First-principles data

r2SCAN+rVV10 predicts that a slab model of the orthorhombic Pca21 ZrO2 (111) surface (free-standing, 5 cation layers) (polar axis along c, 1 H2O adsorbed on each surface per 46 Å² cell) (remark: not checked against measurements; it may have no barrier to the lower form; only metastable) has a mean nearest-neighbor cation–anion distance in cation layer 1 from the polarization's positive face of 2.121 Å, a mean nearest-neighbor cation–anion distance in cation layer 2 from the polarization's positive face of 2.138 Å, a mean nearest-neighbor cation–anion distance in cation layer 3 from the polarization's positive face of 2.135 Å, a mean nearest-neighbor cation–anion distance in cation layer 4 from the polarization's positive face of 2.135 Å and a mean nearest-neighbor cation–anion distance in cation layer 5 from the polarization's positive face of 2.127 Å.

HSE06 predicts that boron at the silicon position in sinoite (Si2N2O) (charge +1, spin 1, about C1 symmetry, nucleus: N with 1 B at 1.65 Å and 2 Si at 1.80 to 1.82 Å, 2.66 Å from the atom with the most spin) has a smallest-magnitude principal value of the ¹⁴N hyperfine tensor of -4.25 MHz, an intermediate-magnitude principal value of the ¹⁴N hyperfine tensor of -4.43 MHz, a ¹⁴N HFC tensor principal value of greatest magnitude of 51.5 MHz and a part of the ¹⁴N hyperfine constant a_iso due to core-electron spin polarization of -18.7 MHz.